Computed values

We ran r²SCAN-L on orthorhombic WIrCo2 in Cmcm, orthorhombic and found that its net moment is 0.27 μB per atom.
We ran evGW0@r²SCAN on trigonal Bi2CN2O2 in P-3m1, trigonal and found that its onset of strong absorption (10 per μm) is 3.352 eV, its reflectance at 589 nm is 18.96 %, its refractive index at 589 nm is 2.542, its extinction coefficient at 589 nm is 0.000, its refractive index at 193 nm is 2.554 and its extinction coefficient at 193 nm is 2.089.
We ran PET-OMat-S (machine-learned potential) on rhombohedral SnSi7C3Ge5 in R3m, rhombohedral and found that its volume is 18.1 Å³ per atom.
We ran PBEsol+SOC on cubic Ba2CoUO6 in Fm-3m, cubic and found that its net moment is 0.30 μB per atom.
We ran MACE-MPA-0 (machine-learned potential) on hexagonal MgPtO3 in P6_322, hexagonal and found that its bulk modulus is 120 GPa.
We ran PET-OMat-S (machine-learned potential) on monoclinic IrCu11 in C2/m, monoclinic and found that its energy of formation is 0.03 eV per atom.
When trigonal As2Se3 (diarsenic triselenide) in P-3m1, trigonal is calculated with PBEsol+D3(BJ), the bulk modulus is 61 GPa. Experiment gives As2Se3 (amorphous) a bulk modulus of 14 GPa.
When tetragonal Rb2IrCl2Br4 in I4/mmm, tetragonal is calculated with DFT (PBEsol), the energy of formation is -1.15 eV per atom.